Computed values

(20$\bar{2}$1)-oriented hexagonal Ta$_{2}$C surface (P6$_{3}$mc, hexagonal)
functional: GGA-PBEsol
surface energy σ: 3.26 J/m^2

Hf5GaGe3 (P63/mcm)
functional: r²SCAN
D$_{calc}$: 11.91 g/cm3
energy relative to the most stable decomposition products: 52 meV per atom
atomisation energy per atom: 5.82 eV/atom
density of states at the Fermi level: 0.54 per eV per atom

Li5Mg2Cd2ZnTe5Br5 (Pmm2)
functional: r²SCAN
volume: 29.7 A^3/atom

(001)-oriented monoclinic Zr$_{3}$SnC$_{2}$Sb surface (P2$_{1}$/m, monoclinic)
functional: r²SCAN
surface energy σ: 0.20 J/m^2

cubic Nb$_{13}$N$_{16}$ (Pm$\bar{3}$n, cubic)
functional: r²SCAN
computed band gap: 0.00 eV

hexagonal Co$_{3}$Si (P6$_{3}$/mmc, hexagonal)
functional: r²SCAN
minimum site-exchange energy of two unlike atoms: 0.07 eV

tetragonal Mn$_{2}$Ti$_{3}$SnO$_{12}$ (P$\bar{4}$2$_{1}$m, tetragonal)
functional: r2SCAN+U
bulk modulus B: 230 GPa

cubic Rh$_{2}$GaAl (Fm$\bar{3}$m, cubic)
functional: r²SCAN
D$_{calc}$: 9.41 g/cm3
energy relative to the most stable decomposition products: 2 meV per atom
atomisation energy per atom: 5.27 eV/atom
density of states at the Fermi level: 0.25 per eV per atom

rhombohedral Mg$_{2}$Ga$_{2}$O$_{3}$ (R$\bar{3}$m, rhombohedral)
functional: r²SCAN
formation energy: -1.94 eV/atom

cubic Ta$_{2}$N$_{3}$ (Ia$\bar{3}$, cubic)
functional: r²SCAN
formation energy: -1.17 eV/atom

Y2Te2O7 (P2/c)
functional: r²SCAN
magnetic moment per atom: 0.00 μB/atom

CsKSe2 (Pmc21)
functional: HSE06
computed smallest direct band-gap energy E$_{g}$,dir: 2.27 eV
computed fundamental gap including spin–orbit effects: 2.16 eV